1. orthorhombic MgZnPdO4 (No. 74): r2SCAN meta-GGA E(VB) − E(VB−1) 0.29 eV
2. tetragonal Na2LiCuO2 (No. 136): r2SCAN meta-GGA E(VB) − E(VB−1) 0.00 eV